| crystal | case | method | result |
|---|---|---|---|
| Mg at the Σ13 (510)[001] symmetric tilt grain boundary in fcc Al | substituting for Al, 2.46 solute atoms per nm² | r2SCAN | shortest magnesium-aluminum distance 2.96 Å; extra boundary-normal displacement of the grains compared with the clean boundary (positive = expansion) -0.06 Å |
| Mg substituting for Ru at the Σ3 (111)[1-10] symmetric tilt grain boundary in CsCl-type RuAl | 3.24 solute atoms per nm² | r2SCAN | shortest magnesium-aluminum distance 2.66 Å; shortest magnesium-ruthenium distance 2.83 Å; Mg solute Bader net charge 1.59 e; extra boundary-normal displacement of the grains compared with the clean boundary (positive = expansion) 0.11 Å |